CSi9 (I-4m2), neutral C vacancy, 50-atom cell
functional: GFN1-xTB (tight binding)
average DOS within approximately ±0.4 eV of the Fermi level: 0.175 states/eV per atom

(110) chalcopyrite BeSiAs$_2$ surface (I-42d, No. 122), 3.8 Å film
functional: LAK
remark: doubtful: it includes the strain energy of another functional's geometry
surface energy: 0.79 J/m2

(110) full-Heusler Co$_2$MnGa surface, 8.0 Å film
functional: DFT (PBEsol)
magnetization M: 1.08 μB/atom

ordered Ga$_{0.8}$Al$_{0.2}$P, slab model of the (100) surface, about 9 Å thick ({310} on the underlying cubic axes), with B for the outermost Ga
functional: RPBE+D3+SOC
calculated smallest direct gap: 0.984 eV

SiGe5N8 (I-4)
functional: DFT (PBEsol)
density: 5.426 g cm⁻³
mean NN distance: 1.807 Å
unit-cell edge length a: 6.773 Å
length of lattice vector c: 6.715 Å
average distance d$_{avg}$ from Ge to the 4 nearest atoms: 1.847 Å
average distance d$_{avg}$ from Si to the 4 nearest atoms: 1.756 Å

PtAuSn$_8$, slab model of the (010) surface, about 12 Å thick (on the ordered crystal's own axes), with Pb for the outermost Sn
functional: hybrid DFT (HSE06)
work function: 3.60 eV

germanous oxide (P4/nmm, No. 129), 2D form, 3 layers
functional: rev-vdW-DF2
VBM depth below vacuum: 5.09 eV

CdZn3S2O2 (Amm2)
functional: DFT (PBEsol)
density: 4.934 g cm⁻³
mean NN distance: 2.080 Å
unit-cell edge length a: 3.618 Å
b lattice parameter: 9.110 Å
length of lattice vector c: 8.264 Å
average distance d$_{avg}$ from O to the 4 nearest atoms: 2.043 Å

Th$_2$Cu, slab model of the (101) surface, about 9 Å thick
functional: DFT (PBEsol)
average DOS within approximately ±0.2 eV of the Fermi level: 1.359 states/eV per atom

rock-salt rubidium bromide (Fm-3m, No. 225)
functional: rSCAN
calculated largest spacing between adjacent energy levels near the Fermi level: 4.816 eV
calculated E$_{LUMO}$ − E$_{HOMO}$: 4.816 eV
measured: band gap 7.7 eV (single crystal)

W$_3$Al (Immm, No. 71)
functional: DFT (r2SCAN)
calculated electronic band gap: 0.00 eV

InGaAlAs$_3$ (P3m1, No. 156), neutral In-on-Ga antisite defect, 24-atom cell, from the pure elements
functional: PBE+D4
defect formation energy: 0.28 eV

(100) sodium metatantalate surface (Cmcm, No. 63), 7.2 Å film
functional: DFT (PBEsol)
electron affinity: 3.47 eV

Zr2NbN3 (P-3m1), (10-10) surface, 11.0 Å film
functional: PET-OMat-S (machine-learned potential)
surface energy: 2.16 J/m2

C$_2$As$_2$Te (P-3m1, No. 164), substitutional Se on the Te site, 1 in 7
functional: PBE+D3(BJ)
average DOS within approximately ±0.4 eV of the Fermi level: 0.244 states/eV per atom

hexagonal rhenium diboride (P6$_3$/mmc, No. 194)
functional: DFT (PBEsol)
unit-cell edge length a: 2.891 Å
length of lattice vector c: 7.451 Å
density: 12.79 g cm⁻³
mean NN distance: 1.952 Å
minimum distance between any two atoms: 1.817 Å
measured: a = 2.9, c = 7.478 Å (hexagonal, powder), density 12.68 g/cm³ (hexagonal, theoretical density from lattice)